Calculated properties

formula  space group  system  functional  remark  result  experiment
WNiCoCu  F-43m  -  WC  -  mean Fermi velocity 2.177 10⁵ m/s; spin polarisation near the Fermi level -12.82 %  -
tetragonal TiMoRu2  P4/mmm  -0.8% biaxial strain parallel to (100)  AM05  -  mean Fermi velocity 4.173 10⁵ m/s  -
rhombohedral AgZnIn2  R-3m  -  TM  doubtful  mean Fermi velocity 9.350 10⁵ m/s  -
tetragonal CuBiSb  I4mm  lattice fixed to that of CuInSb  rVV10  doubtful  mean Fermi velocity 8.374 10⁵ m/s  -
MnPd  P4/mmm  at 3 GPa  rVV10  not the ground state  mean Fermi velocity 5.245 10⁵ m/s; spin polarisation near the Fermi level -46.89 %; largest spin moment on one atom 3.956 μB  MnPd (CuAuI type, P4/mmm) at ambient pressure: ordered moment 4.4 μB (for Mn, 298 K, neutron diffraction)
YP  Pm-3m  -  DFT-PBEsol  doubtful  mean Fermi velocity 3.751 10⁵ m/s  -
AgInSeTe  R3m  +1.2% biaxial strain in the (0001) plane  LAK  doubtful  mean Fermi velocity 3.221 10⁵ m/s  -
TiTe3  P4/mmm  on the lattice of SnTe3  revTPSS  doubtful  mean Fermi velocity 5.765 10⁵ m/s  -
AlB2-type BaGa2  -  -  PBEsol+SOC  doubtful  mean Fermi velocity 3.063 10⁵ m/s  -
tetragonal MgNbPt2  P4/mmm  -  DFT-r2SCAN  doubtful  mean Fermi velocity 6.145 10⁵ m/s  -
Pd2CuIn  P4/mmm  +1% biaxial strain in the (110) plane  r2SCAN+SOC  doubtful  mean Fermi velocity 6.067 10⁵ m/s  -
cubic BiTe  Fm-3m  -  OFR2  -  mean Fermi velocity 11.70 10⁵ m/s  -